DFT results

ZnCuIr₄Sn₄ [C2/m] by r²SCAN+SOC (remark: doubtful: it includes the strain energy of another functional's geometry) => energy of mixing from ZnIr2Sn2 and CuIr2Sn2 in the P-3m1 structure -1.094 meV/atom
Ca2LaTaO6 [C2/m] by DFT-HSE06 => calculated smallest direct gap 5.161 eV
Cd3HgS3Te [R3m] by DFT-PBEsol => bulk modulus 54 GPa
LaAgSi [I41md] by DFT (LDA) => density of states within about 0.2 eV of the Fermi level 0.823 states/eV per atom
D019 WCo₃, uniaxial strain ∥ [0001]: -3% by WC => density of states within about 0.2 eV of the Fermi level 0.983 states/eV per atom, largest spin moment on one atom 0.000 μB
HfSn₂Se₆ [R3̄], +3.6% [112̄0] uniaxial strain, lateral dimensions fixed by vdW-DF-cx => density of states within about 0.2 eV of the Fermi level 0.156 states/eV per atom
Ti₂PtPd [Cmmm] by optB88-vdW => volume 15.5 Å³ per atom
Nb₃Pd₂ [I4/mmm] by HSEsol (remark: without LO-TO splitting) => top optical phonon 249 cm⁻¹